First-principles data

LDA predicts that Ni₂Cu₅ (R3̄m, #166) (-2.4% equibiaxial strain in (0001)) has a calculated band-gap energy of 0.00 eV.
r²SCAN+D3(BJ) predicts that ScTaO4 (P-4m2) has a heat of formation of -3.38 eV/atom.